First-principles data

## Cu (Fm-3m, #225), substitutional-interstitial Ta-B pair (Ta on the Cu site), 108-site supercell
r²SCAN results
remark: not checked against measurements; the lone B has another site of nearly the same energy
binding energy Eb in the most energetically favorable arrangement identified (positive values indicate attraction): 0.445 eV

## I substituting for N in free-standing single-layer h-BN
rev-vdW-DF2 results
remark: a lower bound, as the guest's own compounds aren't counted; not checked against measurements
zero-charge defect formation energy, boron-rich growth conditions, solid I as reference phase: 3.33 eV
zero-charge defect formation energy, nitrogen-rich growth conditions, solid I as reference phase: 5.88 eV

## baddeleyite (ZrO2), Hg(Zr) center, net spin 1 μB at charge -3 and 0 μB at charge -4
r²SCAN results
remark: one charge is never the lowest (negative U); it has rearranged away from the named sites; the host also self-traps holes; such values missed their lab check
emission bandwidth at 0 K for hole capture by a center of charge -4: 0.44 eV

## cubic In2O3, Ga(In)–F(O), charge +1, on the In site with 6 O at 2.13 to 2.23 Å
r²SCAN results
remark: such values missed their lab check
initial-state O 1s core-level shift ΔEB with respect to the perfect crystal for the atom at 3.4 Å from the defect centre: 0.43 eV
initial-state O 1s core-level shift ΔEB with respect to the perfect crystal for the atom at 3.9 Å from the defect centre: 0.33 eV
initial-state O 1s core-level shift ΔEB with respect to the perfect crystal for the atom at 4.1 Å from the defect centre: 0.33 eV
initial-state O 1s core-level shift ΔEB with respect to the perfect crystal for the atom at 4.2 Å from the defect centre: 0.28 eV

## gallium zinc oxide (amorphous, 1 Ga per 2 Zn), Zn atom (bonded to 4 O; 3.15 Å from the defect) at interstitial H (charge +1; as a hydroxyl; nearest metals Zn at 2.5 Å, Zn at 2.5 Å, Zn at 2.7 Å, Zn at 2.9 Å and Zn at 3.2 Å)
r²SCAN results
remark: not checked against measurements; a learned potential made the glass; includes a lasting rearrangement of the glass; without the cell's charged background, about 0.2 eV higher per unit of positive charge; with the core hole its sign may differ
initial-state Zn 1s core-level shift (CLS) from the mean Zn binding energy in the defect-free film: 0.05 eV
Zn 1s binding energy shift in the initial-state approximation, relative to the same atom without the defect: -0.10 eV

## the gas-phase reaction MoCpH(CO)3 → MoCpH(CO)2 + CO
CCSD(T)//PBE0-D3(BJ) results
remark: a ground state's spin is unsure
bond dissociation enthalpy, ΔH_298: 208.8 kJ mol⁻¹

## BiBa2Sb2 (Immm, #71), r2SCAN structure, axes a < b < c
r²SCAN+SOC results
remark: without dispersion, so weakly bound layers or chains may lie too far apart
areal ballistic conductance for transport normal to the (111) plane: 0.255 ×10¹⁵ S/m²

## the gas-phase ion-pair formation e⁻ + Te(SiH3) → Te⁻ + SiH3⁺ + e⁻
B2GP-PLYP-D3(BJ)//ωB97X-D3(BJ) results
remark: not checked against measurements
0 K thermochemical threshold energy: 8.82 eV

## breaking of the germanium-germanium bond in Ge(OH)3-GeH3 (a molecular model of germanium) by the OH⁻ ion in water, 3 further explicit waters, etchant at 1 mol/L, associative path
ωB97M-V/SMD//B3LYP-D4 results
remark: this method missed its lab check
electronic energy of the product complex relative to the isolated reactants: -64.7 kJ mol⁻¹

## gaseous Al(CH2SiMe3)Cl2⁺, doublet, rearranged, cation of: dichloro(trimethylsilylmethyl)aluminium
ωB97X-D3(BJ) results
Hirshfeld atomic charge of Al: 0.50 e
per-atom Cl Hirshfeld charge: -0.12 e
Al Hirshfeld spin population: 0.10
spin population (Hirshfeld) of each chlorine atom: 0.04

## a-Si3N4 with 4.3 NH2 sites and 4.3 NH sites per nm² of surface, surface Si atom (bonded to 3 N, and to I of the adsorbate; 1.5 Å below the adsorbate-free surface's top heavy atom) beside reacted HfI4 (split into HfI3 (on N) and I (on Si)), coverage 0.86 per nm²
r²SCAN+rVV10 results
remark: one small patch, and a learned potential made the glass; the surface is metastable, as it has a lower form; other products may be lower
smallest bond length d(Si–N): 1.71 Å
longest Si–N bond length: 1.88 Å
Si(surface)-I(adsorbate) bond distance: 2.46 Å

## CH3CNHCH2* → CH3CNCH2* + H* on Ni/Si-terminated NiSi(111)
RPBE//rev-vdW-DF2 results
ETS − EIS, with the adsorbed reactant as initial state: 1.34 eV

## product complex of the gas-phase reaction CoCp(CO)2 + Si(NH2)4 → Co(NHSi(NH2)3)(CO)2 + CpH, singlet; second reactant: a molecular model of an amino group; surface modeled: silicon nitride
ωB97X-D3(BJ) results
entropy relative to the separated reactants at 298 K and 1 bar: -148.3 J/(mol K)
length of the additional Co-N bond between the two reactants: 2.02 Å
MBO(Co–N) for the additional bond between reactants 1 and 2: 0.52
total Hirshfeld charge of the reactant 1 fragment: -0.02 e

## pristine CoSi2(111) terminated by a complete Si–Co–Si triple layer, C atom (bonded to H and 2 C, and to Si of the surface) of intact adsorbed acetylacetone (enol), coverage 0.91 per nm²
RPBE ΔSCF on r²SCAN+rVV10 geometries results
remark: its lab check passed, but had no case like this
C 1s core-level binding energy relative to EF (calibrated against one experimental peak): 284.46 eV

## the reaction Ru(CH2CHCH)* → Ru* + CH2CHCH* on Ru(0001)
harmonic transition-state theory on r²SCAN+rVV10//rev-vdW-DF2 results
remark: the same calculation in rev-vdW-DF2 missed its lab check on barriers
log10 k_fwd (s⁻¹) at 200 °C: 9.6
log10 k_fwd (s⁻¹) at 300 °C: 10.2
log10 k_fwd (s⁻¹) at 400 °C: 10.6
common logarithm of the rate constant of the back reaction in s⁻¹ per site, at 300 °C and unit coverages: 8.5

## 3C-SiC, Ag(C) center
G0W0@r²SCAN + r²SCAN relaxation energies results
remark: less sure for a partly filled d or f shell; an unsure finite-size correction; not converged with the cell's size; not checked against measurements
triple donor level (+3/+2) above Ev: 1.14 eV

## the reaction Ta(HN(CH3)2)(NH)* → Ta(NH)* + HN(CH3)2* on N-terminated ε-TaN(10-11)
rev-vdW-DF2 results
remark: this method puts whole depositions too far uphill
energy of reaction with all species adsorbed separately: -0.22 eV

## c-Si, Y(Si) center, charge 0, spin 1/2, about C1 symmetry, nucleus: Si with 4 Si at 2.36 to 2.37 Å, 3.07 Å from the atom with the most spin, mean of 2 alike
r²SCAN on HSE06 geometries results
remark: sensitive to the k-mesh
net unpaired spin inside the atomic Voronoi polyhedron: 0.021 electrons

## solid Mo(C4H6)(C5H5)(allyl) (C4H6 has SMILES C=CC=C), molecular crystal, space group P21/c, 4 formula units per primitive cell
rev-vdW-DF2 results
remark: this method missed its lab check on differences between like compounds; this functional's sublimation energies depend on the pseudopotentials
vibrationless sublimation energy Δ_subE at 0 K: 100.6 kJ mol⁻¹
latent heat of sublimation at 298 K, estimated by subtracting 2RT from the static energy: 95.7 kJ mol⁻¹
energy required to separate the crystal into isolated molecules frozen at their crystal geometry: 103.7 kJ mol⁻¹
single-molecule energy change on optimisation in vacuo from the solid-state geometry: -3.0 kJ mol⁻¹

## amorphous phase of InGaZnO4 (270 K/ps quench), In atom (with a share of the trapped electrons; neighbours O at 2.12, 2.13, 2.14 and 2.18 Å; nearest metal In at 3.08 Å; 1.67 Å from the defect) at an O vacancy (charge 0; the missing O was bonded to 2 In and 1 Ga; nearest metals In at 1.7 Å, In at 1.8 Å, Ga at 2.4 Å, Ga at 3.5 Å and In at 3.7 Å)
r²SCAN results
remark: a learned potential made the glass; includes a lasting rearrangement of the glass
change in s-orbital occupation in the atomic sphere relative to the same atom in the defect-free structure: 0.07

## HF-promoted aqueous-phase hydrolysis of the Si-O linkage in the SiF3-OSi(OH)3 cluster representing SiO2, 3 further explicit waters, etchant at 1 mol/L, associative path
PBE0-D3(BJ)/SMD//B3LYP-D4 results
remark: this method missed its lab check
G_rel of the reactant complex (RC) at 25 °C, with the infinitely separated reactants set to zero: 17.7 kJ mol⁻¹
ΔG at 25 °C from the separated reactants to the first transition state (Si–O bond formation with hydrogen transfer): 28.8 kJ mol⁻¹
relative Gibbs energy of intermediate 1 (adduct, 25 °C, separated reactants = 0): 16.8 kJ mol⁻¹
G(INT2, adduct) − G(separated reactants) at 25 °C: 11.6 kJ mol⁻¹
free energy of adduct intermediate IM3 with respect to the isolated reactants at 25 °C: 31.6 kJ mol⁻¹
Gibbs free energy change at 25 °C on going from the separated reactants to transition state 4 (breaking of the Si-O bond): 38.8 kJ mol⁻¹

## Mo (Im-3m), H migration by the interstitial mechanism
PBEsol on rescaled r²SCAN geometries results
remark: the same calculation in r2SCAN missed its lab check on activation energies
migration barrier for 3D diffusion without ZPE correction: 0.16 eV
ZPE-corrected 3D migration barrier (ZPE from r2SCAN): 0.11 eV

## TlLa3C (Pm-3m, #221), r2SCAN structure
r²SCAN + Boltzmann transport with a constant mean free path results
remark: this method missed its lab check; the bands' parts of the mean Hall coefficient nearly cancel, so unequal scattering could change even its sign
low-field ordinary Hall constant at 295 K (positive if hole-like): 6.89 ×10⁻¹⁰ m³/C

## InNi2Lu2 (Cmmm, #65), r2SCAN structure, axes c < a < b
LAK + Boltzmann transport with a constant mean free path results
remark: the same calculation in r2SCAN missed its lab check; a component's sign depends on the scattering that is assumed; so anisotropic that a polycrystal's value can lie far from the mean
ordinary Hall coefficient for B ∥ a and ωcτ ≪ 1 at 295 K (RH < 0 for electrons): -4.08 ×10⁻¹⁰ m³/C
ordinary Hall coefficient R0 at 295 K in a weak field parallel to b (negative for electron-like carriers): 0.250 ×10⁻¹⁰ m³/C
ordinary part of the weak-field Hall coefficient at 295 K for H//c (RH < 0 if electron-like): 0.231 ×10⁻¹⁰ m³/C
ordinary Hall coefficient R0 in the weak-field limit at 295 K, averaged over directions (negative for electron-like carriers): -1.20 ×10⁻¹⁰ m³/C